DD-PBE0 on r2SCAN geometries predicts that an extra Ti atom in amorphous LaAlO3 (charge +4, Fermi level at mid-gap, mean over cells' lowest sites) (remark: not checked against measurements; a learned potential made the glass) has an incorporation energy relative to an isolated Ti atom of -8.47 eV.
r²SCAN predicts that the Au_V defect in V2AlC [P63/mmc] (remark: not checked against measurements) has a dissolution energy of Au with elemental bulk Au and V as reference states of 3.25 eV.